With r2SCAN+rVV10, we obtain for In2 Po1 (P-3m1, trigonal) a formation energy of -0.17 eV per atom.